First-principles data

crystal & space group & system & functional & remark & result \\
\hline
beta-Ga$_{2}$O$_{3}$ & C2/m, no. 12 & Si$_{\mathrm{Ga}}$-In$_{\mathrm{Ga}}$ associate, q = +1, 6-fold and 4-fold coordinated Ga sites, host Ga–O bond lengths 1.94–2.07 Å and 1.84–1.87 Å, respectively & r2SCAN & such values missed their lab check, which had only other elements & initial-state Ga 2p binding-energy shift from the perfect crystal (one atom 2.8 Å from the defect's centre, the lower in value of 2 sorts there) 0.46 eV; initial-state Ga 2p binding-energy shift from the perfect crystal (one atom 2.8 Å from the defect's centre, the higher in value of 2 sorts there) 0.57 eV; initial-state Ga 2p binding-energy shift from the perfect crystal (one atom 3.6 Å from the defect's centre) 0.52 eV; initial-state Ga 2p binding-energy shift from the perfect crystal (one atom 3.9 Å from the defect's centre) 0.48 eV; initial-state Ga 2p binding-energy shift from the perfect crystal (one atom 4.0 Å from the defect's centre) 0.53 eV; initial-state Ga 2p binding-energy shift from the perfect crystal (one atom 4.2 Å from the defect's centre) 0.20 eV \\
wurtzite GaN & P63mc & Si on Ga's site next to Zn on Ga's site, charge 0 & r2SCAN & such values missed their lab check, which had only other elements & initial-state Ga 2p binding-energy shift from the perfect crystal (mean over 4 atoms 2.7 Å from the defect's centre) 0.05 eV; initial-state Ga 2p binding-energy shift from the perfect crystal (one atom 3.6 Å from the defect's centre) -0.18 eV; initial-state Ga 2p binding-energy shift from the perfect crystal (mean over 3 atoms 4.2 Å from the defect's centre) 0.23 eV \\